| crystal | symmetry | system | theory | remark | result |
|---|---|---|---|---|---|
| Ti<sub>2</sub>Te<sub>3</sub>(100) surface | C2/m | 12.0 Å thin film | PBEsol | - | E<sub>surf</sub> 0.23 J m-2 |
| BaOsFeO<sub>6</sub> | P312 | neutral F<sub>i</sub> center, supercell size: 27 atoms, reference: pure elements | PBEsol | doubtful | formation energy -1.18 eV |
| Ga<sub>4</sub>B<sub>2</sub>As<sub>5</sub>Sb | P3m1 | neutral Va<sub>As</sub> center (site 1 of 5), supercell size: 36 atoms | r2SCAN | - | mean outward relaxation of the nearest neighbours around the defect 0.519 Å; largest displacement magnitude among host-lattice atoms 0.602 Å |
| NiAs-type MgTe | - | Ge<sub>Te</sub> center, 1/24 substitution | mBJ | - | net spin magnetic moment per cell 2 μ_B; largest atomic spin magnetic moment 0.549 μ_B |
| SrTiIr(100) surface | P4/nmm | 10.7 Å thin film | SCAN+rVV10 | - | near-Fermi-level density of states (DOS, window half-width ≈ 0.2 eV) 0.990 states/eV per atom |
| melilite Sr<sub>2</sub>CoGe<sub>2</sub>O<sub>7</sub> | - | Sb<sub>Co</sub> center, 1/4 substitution | SOGGA | doubtful: it includes the strain energy of another functional's geometry | energy of substitution 0.40 eV |
| CdCo<sub>2</sub>F<sub>6</sub>(10-10) surface | P-31m | 13.4 Å thin film | MACE-MPA-0 (machine-learned potential) | - | E<sub>surf</sub> 0.62 J m-2 |
| IrCo2Ga | F-43m | Mn substituting for Co (next to 4 Co and 4 Ir), 6.25% Mn | PBEsol | - | a 5.813 Å; average bond length at the dopant site (8 nearest neighbors) 2.535 Å; volume change per atom 0.278 % |